DFT (r2SCAN) predicts that potassium hexafluoroprotactinate(V) (R-3, no. 148) has a cell volume per atom of 16 Å³/atom.